Computed values

## gas-phase dissociative electron attachment e⁻ + c-C4H6F2 → C4H6F (SMILES F[C]1CCC1) + F⁻, parent molecule: 1,1-difluorocyclobutane
CCSD(T)//ωB97X-D3(BJ) results
remark: not checked against measurements
thermochemical reaction threshold ΔE(0 K): 1.90 eV

## gas-phase dissociative electron attachment e⁻ + SbH2(NHMe) → SbH(NHMe)⁻ + H
PBE0-D3(BJ)//ωB97X-D3(BJ) results
remark: not checked against measurements
thermochemical reaction threshold ΔE(0 K): 1.55 eV

## the gas-phase dissociative electron attachment e⁻ + WCl5(OEt) → WCl5⁻ + OEt
r2SCAN-D4//ωB97X-D3(BJ) results
remark: not checked against measurements; a structure keeps a stray imaginary mode
thermochemical reaction threshold ΔE(0 K): -0.17 eV

## process PtCl2(CO)2(g) + e⁻ → PtCl(CO)2(g) + Cl⁺(g) + 2e⁻
ωB97M-V//ωB97X-D3(BJ) results
remark: not checked against measurements
thermochemical reaction threshold ΔE(0 K): 16.31 eV

## the gas-phase ion-pair formation e⁻ + Si(vinyl)F2 → SiF2⁻ + C2H3⁺ + e⁻
CCSD(T)//ωB97X-D3(BJ) results
remark: not checked against measurements
thermochemical reaction threshold ΔE(0 K): 10.43 eV

## the gas-phase dissociative ionization e⁻ + Ni(EtCp)H → NiH⁺ + EtCp + 2 e⁻
ωB97M-V//ωB97X-D3(BJ) results
remark: not checked against measurements
thermochemical reaction threshold ΔE(0 K): 11.25 eV

## dissociative attachment process e + MgF2 → F + MgF⁻ in the gas phase
ωB97M-V//ωB97X-D3(BJ) results
remark: not checked against measurements
thermochemical reaction threshold ΔE(0 K): 4.58 eV

## ion-pair production in the gas phase (e + CF3CH2I → CF3CHI⁺ + H⁻ + e), parent molecule: 1,1,1-trifluoro-2-iodoethane
B2GP-PLYP-D3(BJ)//ωB97X-D3(BJ) results
remark: not checked against measurements
thermochemical reaction threshold ΔE(0 K): 12.49 eV

## gas-phase dissociative electron attachment e⁻ + Zr(MeCp) → Zr + MeCp⁻
r2SCAN-D4//ωB97X-D3(BJ) results
remark: not checked against measurements; a ground state's spin is unsure; an atom's spin-orbit lowering may be too small
thermochemical reaction threshold ΔE(0 K): 2.69 eV

## the gas-phase dissociative ionization e⁻ + Cu(OtBu) → Cu + OtBu⁺ (rearranged) + 2 e⁻
ωB97M-V//ωB97X-D3(BJ) results
remark: not checked against measurements
thermochemical reaction threshold ΔE(0 K): 8.47 eV

## gas-phase negative ion formation via e⁻ + GeF2Br → GeFBr + F⁻
CCSD(T)//ωB97X-D3(BJ) results
remark: not checked against measurements
thermochemical reaction threshold ΔE(0 K): -0.22 eV

## the gas-phase dissociative electron attachment e⁻ + GaH2I → GaHI⁻ + H
PBE0-D3(BJ)//ωB97X-D3(BJ) results
remark: not checked against measurements
thermochemical reaction threshold ΔE(0 K): 1.00 eV